First-principles data

Compound; Space group; Method; Reflectance trough wavelength [nm]; Reflectance at the dip [%]
Sc5ZrPd6; Immm, orthorhombic; r²SCAN; 440; 22